First-principles data

Within DFT-r2SCAN, the 12 non-hydroxyl O atoms (those within 4 Å of the defect) at interstitial H (charge +1; as a hydroxyl; nearest metals Ga at 2.3 Å, Ga at 2.7 Å, Zn at 2.7 Å, In at 2.8 Å and Zn at 3.0 Å) in amorphous InGaZnO4 cooled from the melt at 270 K/ps (remark: not checked against measurements; a learned potential made the glass; without the cell's charged background, about 0.2 eV higher per unit of positive charge) is found to have a mean initial-state O 1s binding-energy shift (relative to the same atoms without the defect) of 0.16 eV.